[r2SCAN with HSE06 band edges] ferroelectric Bi₂O₉SrTa₂, boron substitutional on oxygen, on the 8b site with 1 Ta neighbours at a mean 1.89 Å, in the growth that favours it most, with chemical potentials relative to the elements of -3.26 eV for B and -2.25 eV for O (remark: not checked against measurements): defect formation energy at the valence band maximum (q = 0) = 7.64 eV, defect formation energy at the valence band maximum (q = -1) = 10.99 eV, defect formation energy at the valence band maximum (q = -2) = 14.99 eV
[r2SCAN with HSE06 band edges] zinc-blende SZn (F4̄3m), nickel in an interstitial position, in the growth that favours it most, with chemical potentials relative to the elements of 0 eV for Ni (remark: a lower state may be missing; the defect may not keep this charge in a larger cell; an unsure finite-size correction; not checked against measurements): defect formation energy at the valence band maximum (q = +3) = 0.83 eV
[r2SCAN with HSE06 band edges + a polaron self-interaction correction] Al₃GaP₄ (P4̄3m), boron substitutional on phosphorus, an ordered alloy, in the growth that favours it most, with chemical potentials relative to the elements of -0.2 eV for B and -1.05 eV for P (remark: not checked against measurements): defect formation energy at the valence band maximum (q = -1) = 4.04 eV, E_form (EF at midgap) = 2.88 eV
[r2SCAN with HSE06 band edges] CuAu-ordered AlAs₂Ga, tin substitutional on arsenic, an ordered alloy, in the growth that favours it most, with chemical potentials relative to the elements of 0 eV for Sn and -0.9 eV for As (remark: the defect may not keep this charge in a larger cell; not checked against measurements): defect formation energy at the valence band maximum (q = +3) = 2.53 eV, defect formation energy at the valence band maximum (q = +2) = 2.02 eV
[r2SCAN with HSE06 band edges] zeta-Nb₂O₅, rhenium substitutional on niobium, in the growth that favours it most, with chemical potentials relative to the elements of -0.71 eV for Re and -4.83 eV for Nb (remark: not converged with the cell's size; not checked against measurements): defect formation energy at the valence band maximum (q = -3) = 11.58 eV
[r2SCAN+rVV10 with HSE06 band edges] BiSbTe₃ (P2/m), tungsten substitutional on antimony, an ordered alloy, in the growth that favours it most, with chemical potentials relative to the elements of 0 eV for W and -0.08 eV for Sb (remark: an unsure finite-size correction; not checked against measurements): defect formation energy at the valence band maximum (q = 0) = 1.56 eV, E_form (EF at midgap) = 1.56 eV
[r2SCAN+rVV10 with HSE06 band edges] galena (PbS), tungsten substitutional on lead, in the growth that favours it most, with chemical potentials relative to the elements of -0.07 eV for W and 0 eV for Pb (remark: not checked against measurements): defect formation energy at the valence band maximum (q = +4) = 0.41 eV, defect formation energy at the valence band maximum (q = +3) = 0.78 eV, defect formation energy at the valence band maximum (q = +2) = 1.22 eV, E_form (EF at midgap) = 1.99 eV
[r2SCAN with HSE06 band edges] cubic Dy₂O₃, indium substitutional on dysprosium, on the 8a site with 6 O neighbours at a mean 2.28 Å, in the growth that favours it most, with chemical potentials relative to the elements of -2.99 eV for In and -7.83 eV for Dy (remark: the guest's 4f shell is frozen; not checked against measurements): defect formation energy at the valence band maximum (q = 0) = 0.31 eV, E_form (EF at midgap) = 0.31 eV
[r2SCAN with HSE06 band edges] Al₇BN₈ (Cm), yttrium substitutional on aluminum, an ordered alloy, on the 4b site with 4 N neighbours at a mean 1.90 Å, in the growth that favours it most, with chemical potentials relative to the elements of -1.6 eV for Y and -0.94 eV for Al (remark: the host itself is unstable; the chemical potentials are unsure; not converged with the cell's size; not checked against measurements): defect formation energy at the valence band maximum (q = 0) = 1.90 eV, E_form (EF at midgap) = 1.90 eV
[r2SCAN with HSE06 band edges] PbZrO3 (Pbam), Sr on Zr's site, in the growth that favours it most, with chemical potentials relative to the elements of -5.67 eV for Sr and -9.04 eV for Zr (remark: not checked against measurements): defect formation energy at the valence band maximum (q = 0) = 2.93 eV, defect formation energy at the valence band maximum (q = -2) = 4.54 eV, E_form (EF at midgap) = 0.68 eV
[r2SCAN with HSE06 band edges] HfO₄Zr (P2₁), scandium substitutional on zirconium, an ordered alloy, in the growth that favours it most, with chemical potentials relative to the elements of -8.01 eV for Sc and -9.04 eV for Zr (remark: not checked against measurements): defect formation energy at the valence band maximum (q = +1) = 0.75 eV, defect formation energy at the valence band maximum (q = -1) = 2.50 eV, E_form (EF at midgap) = -0.35 eV
[r2SCAN+rVV10 with HSE06 band edges] Bi₃SbTe₆ (R3̄m), fluorine substitutional on tellurium, an ordered alloy, on the 3a site with 6 Bi neighbours at a mean 3.26 Å, in the growth that favours it most, with chemical potentials relative to the elements of -3.45 eV for F and -0.22 eV for Te (remark: the defect may not keep this charge in a larger cell; not checked against measurements): defect formation energy at the valence band maximum (q = +2) = 1.62 eV
[r2SCAN with HSE06 band edges] GaP, chromium in an interstitial position, in the growth that favours it most, with chemical potentials relative to the elements of -0.19 eV for Cr (remark: a lower state may be missing; the defect may not keep this charge in a larger cell; an unsure finite-size correction; not checked against measurements): defect formation energy at the valence band maximum (q = +3) = 1.75 eV
[r2SCAN with HSE06 band edges] InAl3P4 (P-43m), Ru on Al's site, an ordered alloy, in the growth that favours it most, with chemical potentials relative to the elements of -0.72 eV for Ru and -0.82 eV for Al (remark: not checked against measurements): defect formation energy at the valence band maximum (q = +3) = 2.02 eV, defect formation energy at the valence band maximum (q = +2) = 1.46 eV, defect formation energy at the valence band maximum (q = +1) = 1.44 eV, defect formation energy at the valence band maximum (q = 0) = 2.51 eV, defect formation energy at the valence band maximum (q = -1) = 4.33 eV, defect formation energy at the valence band maximum (q = -2) = 6.66 eV
[r2SCAN with HSE06 band edges] normal spinel Al₂MgO₄, cobalt in an interstitial position, in the growth that favours it most, with chemical potentials relative to the elements of 0 eV for Co (remark: a lower state may be missing; not checked against measurements): defect formation energy at the valence band maximum (q = +2) = -2.48 eV, defect formation energy at the valence band maximum (q = +1) = 1.33 eV, defect formation energy at the valence band maximum (q = 0) = 7.38 eV, defect formation energy at the valence band maximum (q = -1) = 13.98 eV, E_form (EF at midgap) = 4.71 eV
[r2SCAN with HSE06 band edges] S₃SeZn₄ (P4̄3m), vanadium substitutional on zinc, an ordered alloy, in the growth that favours it most, with chemical potentials relative to the elements of -0.69 eV for V and 0 eV for Zn (remark: not checked against measurements): defect formation energy at the valence band maximum (q = +2) = -0.38 eV, defect formation energy at the valence band maximum (q = +1) = -0.44 eV, defect formation energy at the valence band maximum (q = 0) = 1.32 eV, defect formation energy at the valence band maximum (q = -1) = 4.53 eV, defect formation energy at the valence band maximum (q = -2) = 7.88 eV, E_form (EF at midgap) = 1.08 eV
[r2SCAN+rVV10 with HSE06 band edges] GaSb, rhenium substitutional on gallium, in the growth that favours it most, with chemical potentials relative to the elements of 0 eV for Re and -0.42 eV for Ga (remark: an unsure finite-size correction; the defect may not keep this charge in a larger cell; not checked against measurements): defect formation energy at the valence band maximum (q = -2) = 5.00 eV, defect formation energy at the valence band maximum (q = -3) = 6.61 eV
[r2SCAN with HSE06 band edges] Ge, iodine substitutional, in the growth that favours it most, with chemical potentials relative to the elements of -1.06 eV for I and 0 eV for Ge (remark: an unsure finite-size correction; not checked against measurements): defect formation energy at the valence band maximum (q = -1) = 5.51 eV
[r2SCAN+rVV10 with HSE06 band edges] 1T-HfS₂ (P3̄m1), lithium substitutional on hafnium, in the growth that favours it most, with chemical potentials relative to the elements of -2.46 eV for Li and -5.1 eV for Hf (remark: not checked against measurements): defect formation energy at the valence band maximum (q = +1) = 3.13 eV, defect formation energy at the valence band maximum (q = -1) = 3.51 eV, defect formation energy at the valence band maximum (q = -3) = 4.84 eV, E_form (EF at midgap) = 2.06 eV
[r2SCAN with HSE06 band edges] rutile GeO2 (P42/mnm), Fe on Ge's site, in the growth that favours it most, with chemical potentials relative to the elements of -2.59 eV for Fe and -3.25 eV for Ge (remark: not checked against measurements): defect formation energy at the valence band maximum (q = +1) = -0.05 eV, defect formation energy at the valence band maximum (q = 0) = 0.73 eV, defect formation energy at the valence band maximum (q = -1) = 2.90 eV, defect formation energy at the valence band maximum (q = -2) = 7.22 eV, E_form (EF at midgap) = 0.73 eV
[r2SCAN with HSE06 band edges] luzonite-type AlAs₄Ga₃, titanium in an interstitial position, an ordered alloy, in the growth that favours it most, with chemical potentials relative to the elements of -1.32 eV for Ti (remark: a lower state may be missing; not checked against measurements): defect formation energy at the valence band maximum (q = +2) = 1.40 eV, defect formation energy at the valence band maximum (q = +1) = 1.90 eV, E_form (EF at midgap) = 2.73 eV
[r2SCAN with HSE06 band edges] LiNbO3-type LiO₃Ta, gold in an interstitial position, in the growth that favours it most, with chemical potentials relative to the elements of 0 eV for Au (remark: a lower state may be missing; an unsure finite-size correction; the guest may have taken a host atom's site; not checked against measurements): defect formation energy at the valence band maximum (q = +5) = -7.08 eV, defect formation energy at the valence band maximum (q = +4) = -5.35 eV
[r2SCAN with HSE06 band edges] zinc-blende BP, argon in an interstitial position, in the growth that favours it most, with chemical potentials relative to the elements of 0 eV for Ar (remark: a lower state may be missing; not checked against measurements): defect formation energy at the valence band maximum (q = +1) = 11.76 eV, defect formation energy at the valence band maximum (q = 0) = 12.62 eV, E_form (EF at midgap) = 12.62 eV
[r2SCAN with HSE06 band edges] MgSe₄Zn₃ (P4̄3m), arsenic in an interstitial position, an ordered alloy, in the growth that favours it most, with chemical potentials relative to the elements of 0 eV for As (remark: a lower state may be missing; not checked against measurements): defect formation energy at the valence band maximum (q = +2) = 1.30 eV, defect formation energy at the valence band maximum (q = +1) = 1.62 eV, defect formation energy at the valence band maximum (q = 0) = 3.29 eV, defect formation energy at the valence band maximum (q = -1) = 5.07 eV, E_form (EF at midgap) = 2.94 eV